Simulation summary

ordered HfS1.5Te0.5 [Pm, monoclinic] | r2SCAN+rVV10 (remark: doubtful: the gap is so narrow that the bands may be crossed or inverted) | computed minimum direct band gap: 0.346 eV
SnIn2Ag5 [Pmmm, orthorhombic] | DFT (LDA) | average DOS within approximately ±0.4 eV of the Fermi level: 0.339 states/eV per atom